DFT results

We ran DFT (r2SCAN) on neutral scandium on the antimony site in rhombohedral ScGeSbTe4 (R3m, #160) (28 atoms/cell) (remark: doubtful) and found that its mean density of states in a window of roughly ±0.4 eV centred on EF is 0.150 states/eV per atom.